Computed values

Q: What does r2SCAN+U give for V₂In₄Fe₈BaO₂₄ [P3̄m1]?
A: The cell volume per atom is 12 Å^3/atom.

Task: estimate the HSE06 with spin-orbit coupling result for the lead indium telluride PbInTe [R3̄m].
Answer: calculated VBM–CBM gap 0.0 eV

Q: What does hybrid DFT (HSE06) give for Na₃CoO₇C₂ [P1̄] (remark: the magnetic order is undecided)?
A: The largest site-resolved magnetic moment is 2.66 μ_B and the μ_0M_s is 0.00 T.

Q: What does r2SCAN+U give for NiFeO₄H₂ [Cc] (remark: not an altermagnet)?
A: The current spin polarization P (maximized over direction) is 0.00 %, the largest altermagnetic splitting between spin-up and spin-down bands is 0.00 eV and the average AM spin splitting is 0.000 eV.

Q: What does DFT (r2SCAN) give for the lithium silver vanadium oxide LiAg₂VO₄ [Pc]?
A: The calculated VBM–CBM gap is 1.9 eV.

Task: estimate the DFT (r2SCAN) result for Pb2FeRuO6 [C2/m].
Answer: largest site-resolved magnetic moment 3.77 μ_B and μ_0M_s 0.00 T

Q: What does DFT (r2SCAN) give for the (101̄4) facet of Hf-Co compound HfCo₃ [R3̄m]?
A: The surface energy σ is 2.5 J/m2.

Task: estimate the DFT (r2SCAN) result for the lithium molybdenum telluride Li₂MoTe₃ [C2/m].
Answer: cell volume per atom 24 Å^3/atom

Task: estimate the DFT (r2SCAN) result for VZnC [P-1].
Answer: calculated VBM–CBM gap 0.0 eV

Q: What does DFT (r2SCAN) give for Ba₂O₃ [C2/m]?
A: The calculated minimum direct band gap is 2.90 eV.

Task: estimate the DFT (r2SCAN) result for V4MnNi10 [Immm] (remark: the magnetic order is undecided).
Answer: total magnetic moment per atom 0.1 μB/atom

Q: What does r2SCAN+rVV10 give for the bismuth gallium titanium sulfide BiGaTiS₅ [P1̄]?
A: The calculated minimum direct band gap is 0.57 eV.